BaNi(CO3)2 (R-3m) by r²SCAN+U -> density 4.35 g/cm³
Pb2USe4 (Pbam) by r²SCAN+rVV10 -> average QTAIM charge of Pb 0.97 e, average QTAIM charge of U 1.98 e, average QTAIM charge of Se -0.98 e
TlGd(PO4)2 (I-4m2) by DFT-r2SCAN -> spin splitting between the valence band edges 0.01 eV, absolute difference between majority- and minority-spin CBM energies 0.00 eV
CaLaPt10Sb2 (R-3) by DFT-r2SCAN -> E_f -0.69 eV per atom